Calculated properties

1. MnP-type NiGe (001) surface, non-spin-polarized: r²SCAN surface energy per unit area 1.46 J/m2
2. RbBa2La18Cu32Au6 (R-3m): r²SCAN ρ_calc 7.38 g cm⁻³, E_coh per atom 4.04 eV atom⁻¹, total DOS at the Fermi energy 0.642 per eV per atom
3. BaMoO4 (Ia-3d): a learned potential, on slabs that it relaxed and DFT didn't ⟨γ⟩_Wulff (MLIP-relaxed slabs, not DFT-relaxed) 0.56 J/m2, percentage area of the dominant form in the equilibrium habit, from slabs optimised with a machine-learned interatomic potential and not DFT 83 %, equilibrium morphology flatness from MLFF-optimised slabs without DFT re-optimisation 1, Wulff shape elongation (MLIP-relaxed slabs, no DFT relaxation) 1, sphericity of the equilibrium crystal shape from slabs relaxed with a machine-learning potential rather than DFT 0.93
4. MgBeC (P4/nmm): r2SCAN+rVV10 formation energy per atom 0.03 eV atom⁻¹